Calculated properties

* Si(100)-(2×1) surface made up of H–Si–Si–OH dimers with all OH groups on one side of the row, band of the Si-O stretch of OH bonded to Si (one mode per cell) at the reacting site after the step O-H* + Hf(NEtMe)4 → O-Hf(NEtMe)3* + HNEtMe, 1.2 nm² per periodic cell: PBEsol (remark: not checked against measurements; the product may have lower forms) infrared intensity (per cell, field normal to the surface) 11 km/mol